Computed values

compound, theory, acceptor depth [eV], log₁₀ of the concentration of compensating charges in cm⁻³
"Cu₂O with 10^17.1 sodium dopant atoms per cubic centimetre, synthesized at 800 °C with the anion share set to 0.62", r²SCAN, 0.145, 15.54